formula, space group, system, method, remark, result
monoclinic VWTe₄, Cm, -, r2SCAN+rVV10, -, net spin moment 0.0 μB per atom
orthorhombic Rb₂AgNbS₄, Fddd, substitutional W on the Nb site, DFT-HSE06, -, transition level ε(0/+) measured from the VBM 1.82 eV; transition level ε(0/+) measured down from the CBM 1.31 eV; transition level ε(-/0) measured from the VBM 3.06 eV; transition level ε(-/0) measured down from the CBM 0.07 eV
β-Si₃N₄, -, complex of substitutional Ge on the Si site and an interstitial H atom, DFT-r2SCAN, -, E_bind (positive means attraction) for (Ge_Si–Hᵢ)⁺ from Ge_Si⁰ + Hᵢ⁺ 0.07 eV; E_bind (positive means attraction) for (Ge_Si–Hᵢ)⁻ from Ge_Si⁰ + Hᵢ⁻ 0.79 eV
rhombohedral Te, R3̄, "(112̄0) surface plane, Te-terminated, with Te and Te beneath", r2SCAN+rVV10, -, E_CBM − ESS (lowest unoccupied surface state) 0.22 eV; average surface stress (fxx + fyy)/2 (positive in tension) 0.2 N/m
tetragonal ordered Mg₀.₅Cd₀.₅SnAs₂, I4̄, "Cd vacancy, optimal growth conditions for forming the defect", r2SCAN+rVV10 with HSE06 band edges, further charges may be stable, defect formation energy of the 0 charge state for EF at the valence band edge 2.21 eV; defect formation energy of the -2 charge state for EF at the valence band edge 2.78 eV
NbGa3, I4/mmm, "(101) surface, ending in half a plane of Ga over Ga and Nb", DFT-r2SCAN, -, outward displacement of the outermost Ga atoms relative to the slab centre -0.18 Å
perovskite SrHfS3, Pnma, "interstitial H, in the growth that favours it most", r2SCAN with HSE06 band edges, -, defect formation energy of the +1 charge state for EF at the valence band edge -0.28 eV; defect formation energy of the -1 charge state for EF at the valence band edge 4.03 eV
chalcopyrite CdSiP₂, -, interstitial H atom, DFT-HSE06, -, transition level ε(-/+) measured from the VBM 1.51 eV; transition level ε(-/+) measured down from the CBM 0.50 eV
orthorhombic BiMg₂O₂(PO₄), Pnma, Bi vacancy, r2SCAN with HSE06 band edges, -, transition level ε(3-/2-) measured from the VBM 3.14 eV; transition level ε(3-/2-) measured down from the CBM 1.94 eV
Sr2TiO(PO4)2, Cc, "La on Sr's site, site 4a at 0 0.38 0.5", r2SCAN with HSE06 band edges, further charges may be stable, unpaired electron count at charge +1 0.00; unpaired electron count at charge 0 1
monoclinic HfO₂, P2₁/c, complex of substitutional F on the O site and an interstitial N atom, DFT-r2SCAN, F_O–N_i(-2) can rearrange into a lower defect; F_O–N_i can rearrange into a lower defect; at or just beyond a band edge in HSE06, transition level ε(4-/2-) measured from the VBM 4.97 eV
Ag2GaAlSe4, I-4, "F on Se's site, in the growth that favours it most", r2SCAN+rVV10 with HSE06 band edges, -, formation energy with the Fermi level at midgap 2.12 eV
monoclinic BiRuSe, P2₁/c, "substitutional P on the Se site, optimal growth conditions for forming the defect", r2SCAN with HSE06 band edges, -, formation energy with the Fermi level at midgap 0.72 eV
HgCd3Te4, P-43m, "interstitial Te, in the growth that favours it most", r2SCAN+rVV10 with HSE06 band edges, -, formation energy with the Fermi level at midgap 1.78 eV
monoclinic Ca₂ScRuO₆, P2₁/c, "(0 1 0) surface plane, O-terminated, with O and Ca beneath, from the bulk band edges", DFT-r2SCAN, -, VBM depth below vacuum 5.9 eV
tetragonal Zn₂SnSe₄, I4̄, Se-on-Sn antisite defect, r2SCAN+rVV10 with HSE06 band edges, -, transition level ε(0/+) measured from the VBM 0.25 eV; transition level ε(0/+) measured down from the CBM 1.52 eV; transition level ε(-/0) measured from the VBM 1.39 eV; transition level ε(-/0) measured down from the CBM 0.38 eV
CuMg2InS4, I-42m, "Zn on In's site, in the growth that favours it most", r2SCAN with HSE06 band edges, further charges may be stable, formation energy with the Fermi level at midgap 0.46 eV
orthorhombic RhSn₂, Cmce, "(3 1 1) surface plane, Sn-terminated, with 2 Sn beneath", DFT-r2SCAN, -, average surface stress (fxx + fyy)/2 (positive in tension) 1.3 N/m
Wadsley–Roth Nb₉O₂₁(PO₄), I4̄, "(1 0 0) surface plane, terminated by a half layer of O, with NbO₂ beneath", DFT-r2SCAN, -, outward displacement of the outermost O atoms relative to the slab centre 0.06 Å
tetragonal AgCuHgGeS₄, I4̄, -, DFT-r2SCAN, -, E_above_hull 6 meV/atom; cohesive energy of the solid 3.20 eV/atom; D_calc 5.55 g/cm^3; E_form (SOC) -0.334 eV/atom
cubic Laves phase LuAl₂, Fd3̄m, "(1 0 0) surface plane, terminated by 2 Al, with Lu beneath", DFT-r2SCAN, -, work function Φ 4.2 eV
monoclinic ordered Sr₀.₇₅Ca₀.₂₅HfO₃, Pm, self-trapped hole, DFT-r2SCAN, -, energy gain of the trapped state over the delocalized state 0.63 eV; Et − Ev 1.75 eV; structural distortion energy ΔE_dist 1.12 eV; hopping barrier 0.33 eV
orthorhombic Cu₂SiSeS₂, Imm2, "Se-on-S antisite defect, optimal growth conditions for forming the defect", r2SCAN with HSE06 band edges, -, formation energy with the Fermi level at midgap 0.12 eV
triclinic Cd₂B₂O₅, P1̄, interstitial H atom, r2SCAN with HSE06 band edges, -, transition level ε(-/+) measured from the VBM 3.78 eV; transition level ε(-/+) measured down from the CBM 0.58 eV